Simulation summary

| crystal | functional | remark | binding energy (positive if they attract) (between neutral defects) [eV] |
|---|---|---|---|
| Ti_W-V_S defect pair in a free-standing 2H-WS$_2$ monolayer | rev-vdW-DF2 | not checked against measurements | 0.17 |
| Cr_W-V_Se defect pair in a free-standing 2H-WSe$_2$ monolayer | HSE06 | not checked against measurements | 0.36 |